DFT results

Calculations on a Zn atom (bonded to 4 O; 3.69 Å from the defect) at interstitial H (charge -1; as H on metal; nearest metals In at 1.8 Å, Zn at 2.4 Å, Zn at 2.5 Å, In at 2.8 Å and Zn at 3.0 Å) in amorphous mixed oxide of indium, gallium and zinc in the atomic proportions 2:1:3 with r2SCAN (remark: such values missed their lab check; a learned potential made the glass; usually not the lowest form at this charge) yield a C_Q(⁶⁷Zn) of -26.6 MHz and a quadrupolar asymmetry of 0.77.

With HSE06 on r2SCAN geometries, we obtain for a Zn atom (bonded to 4 O; 2.78 Å from the defect) at an O vacancy (charge 0; the missing O was bonded to 2 Ga and 1 Zn; nearest metals Ga at 1.2 Å, Ga at 1.6 Å, Zn at 2.1 Å, Zn at 2.8 Å and Ga at 3.2 Å) in non-crystalline Ga-Zn oxide of metal composition Ga:Zn = 1:1 (remark: such values missed their lab check; a learned potential made the glass; the sign means little, as η is near 1) a C_Q(⁶⁷Zn) of 17.2 MHz.

Calculations on a Zn atom (bonded to 4 O; 3.63 Å from the defect) at an O vacancy holding two H (charge 0; as two H on metals; the missing O was bonded to 1 Ga and 3 Zn; nearest metals Ga at 1.7 Å, Zn at 2.2 Å, Zn at 2.4 Å, Zn at 2.5 Å and Zn at 3.3 Å) in non-crystalline Ga-Zn oxide of metal composition Ga:Zn = 1:2 with r2SCAN (remark: such values missed their lab check; a learned potential made the glass; includes a lasting rearrangement of the glass) yield a C_Q(⁶⁷Zn) of -11.3 MHz and a quadrupolar asymmetry of 0.71.

Calculations on a Zn atom (bonded to 4 O; 2.97 Å from the defect) at interstitial H (charge -1; as H on metal; nearest metals Zn at 1.8 Å, In at 2.0 Å, Zn at 2.8 Å, Zn at 3.0 Å and In at 3.0 Å) in amorphous In-Zn oxide (In:Zn = 1:2) with r2SCAN (remark: such values missed their lab check; a learned potential made the glass; usually not the lowest form at this charge) yield a C_Q(⁶⁷Zn) of 45.2 MHz and a quadrupolar asymmetry of 0.34.

Calculations on a Zn atom (bonded to 4 O at 2.00 to 2.08 Å) in non-crystalline In-Zn oxide of metal composition In:Zn = 1:3 (defect-free quenched configuration #5) with HSE06 on r2SCAN geometries (remark: such values missed their lab check; a learned potential made the glass) yield a C_Q(⁶⁷Zn) of 13.3 MHz.

Calculations on a Zn atom (bonded to 4 O; 2.27 Å from the defect) at an O vacancy (charge +2; the missing O was bonded to 5 Zn; nearest metals Zn at 2.3 Å, Zn at 2.3 Å, Zn at 2.4 Å, Zn at 2.6 Å and Zn at 2.7 Å) in non-crystalline Ga-Zn oxide of metal composition Ga:Zn = 1:5 with LAK on r2SCAN geometries (remark: such values missed their lab check; a learned potential made the glass; includes a lasting rearrangement of the glass; the sign means little, as η is near 1) yield a C_Q(⁶⁷Zn) of 13.9 MHz.

With LAK on r2SCAN geometries, we obtain for a Zn atom (bonded to 5 O; 3.95 Å from the defect) at an O vacancy holding one H (charge -1; as H on metal; the missing O was bonded to 1 In and 3 Zn; nearest metals Zn at 1.9 Å, Zn at 2.0 Å, Zn at 2.1 Å, In at 2.6 Å and Zn at 3.1 Å) in non-crystalline In-Zn oxide of metal composition In:Zn = 1:5 (remark: such values missed their lab check; a learned potential made the glass; metals trap two of the electrons, and in HSE06 such forms are almost never as stable as charge +1) a C_Q(⁶⁷Zn) of 19.3 MHz.

With HSE06 on r2SCAN geometries, we obtain for a Zn atom (bonded to 4 O; to 5 O without the defect; 3.13 Å from the defect) at an O vacancy holding one H (charge -1; as H on metal; the missing O was bonded to 3 In and 1 Zn; nearest metals Zn at 2.1 Å, In at 2.3 Å, In at 2.5 Å, In at 2.5 Å and In at 2.8 Å) in low-density amorphous InGaZnO$_{4}$ (5.53 g/cm³) (remark: such values missed their lab check; a learned potential made the glass; it may ionize in a larger cell; metals trap two of the electrons, and in HSE06 such forms are almost never as stable as charge +1) a C_Q(⁶⁷Zn) of -17.0 MHz.

Calculations on a Zn atom (bonded to 4 O; to 5 O without the defect; 2.87 Å from the defect) at an O vacancy holding one H (charge +1; as H on metal; the missing O was bonded to 2 Ga and 1 Zn; nearest metals Ga at 1.7 Å, Zn at 2.0 Å, Ga at 2.5 Å, Zn at 2.9 Å and Ga at 3.1 Å) in non-crystalline Ga-Zn oxide of metal composition Ga:Zn = 2:1 with HSE06 on r2SCAN geometries (remark: such values missed their lab check; a learned potential made the glass; includes a lasting rearrangement of the glass) yield a C_Q(⁶⁷Zn) of 22.4 MHz.